We ran OFR2 on Ti6Ga2C (P4/mmm, #123) and found that its density of states within about 0.4 eV of the Fermi level is 1.000 states/eV per atom. When a neutral tellurium vacancy defect (5-fold site) in YTe2 (P4/nmm, #129) (24-atom cell) is calculated with hybrid DFT (HSE06), the density of states within about 0.4 eV of the Fermi level is 0.315 states/eV per atom. We ran SCAN on a germanium-for-aluminum substitution (next to 2 Al, 6 Co and 4 Ni) in CoNiAl (I41md, #109) (25% Ge) and found that its density of states within about 0.4 eV of the Fermi level is 0.522 states/eV per atom, its spin polarisation near the Fermi level is -11.24 %, its net spin moment of the cell is 6.481 μB and its largest spin moment on one atom is 1.729 μB. When LaAuAl2 (C2/m, #12) is calculated with DFT (r2SCAN), the density of states within about 0.4 eV of the Fermi level is 0.495 states/eV per atom. When Ti4Co7Ge6 (Im-3m) is calculated with r²SCAN+SOC, the density of states within about 0.4 eV of the Fermi level is 0.740 states/eV per atom. We ran DFT-PBEsol on a nickel-for-copper substitution in L21 TiCu2Al (1 in 16) and found that its density of states within about 0.4 eV of the Fermi level is 0.429 states/eV per atom. We ran hybrid DFT (HSE06) on a lead-for-silver substitution in ScAg4 (I4/m, #87) (6.25% Pb) and found that its density of states within about 0.4 eV of the Fermi level is 0.272 states/eV per atom. We ran DFT (r2SCAN) on a lead-for-silicon substitution in TiSi2 (P3212, #153) (1 in 18) and found that its density of states within about 0.4 eV of the Fermi level is 0.396 states/eV per atom. We ran DFT-PBEsol on As substituting for N (site 3 of 4) in In5GaN4Sb2 (Cm) (12.5% As) and found that its density of states within about 0.4 eV of the Fermi level is 0.174 states/eV per atom. We ran LAK on Ru7Rh5 (P3m1, #156) and found that its density of states within about 0.4 eV of the Fermi level is 1.009 states/eV per atom. We ran OFR2 on a neutral aluminum antisite on the tin site in Pt9AlSn2 (P4/mmm, #123) (24-atom cell) and found that its density of states within about 0.4 eV of the Fermi level is 0.486 states/eV per atom. When Ta2RuAl3 (P63/mmc) is calculated with hybrid DFT (HSE06), the density of states within about 0.4 eV of the Fermi level is 0.503 states/eV per atom.